According to r²SCAN, Y3Pd2Ga3Ge (P-62m) has a number of 4p electrons per gallium atom in filled states of 2.2, a Ga 4p-band center vs. E_F (occupied states) of -2.89 eV, a number of 4s electrons per germanium atom in filled states of 1.3, a Ge 4s-band center vs. E_F (occupied states) of -8.96 eV, a number of 4p electrons per germanium atom in filled states of 2.7 and a Ge 4p-band center vs. E_F (occupied states) of -3.77 eV.